r²SCAN predicts that interstitial H in amorphous Ga-Zn-O with an Ga/Zn atomic ratio of 5/1 (remark: a learned potential made the glass; not checked against measurements; some of its traps are shallow in r2SCAN, and may ionise in a larger cell) has a site-to-site spread (1σ) in the energy of an OH group next to two trapped electrons, referenced to the hydride, for charge state -1 of 0.31 eV.

HSE06 gives interstitial H in amorphous In-Zn-O with an In/Zn atomic ratio of 1/5 (remark: a learned potential made the glass; not checked against measurements; some of its traps are shallow in r2SCAN, and may ionise in a larger cell) a site-to-site spread (1σ) in the energy of an OH group next to two trapped electrons, referenced to the hydride, for charge state -1 of 0.38 eV.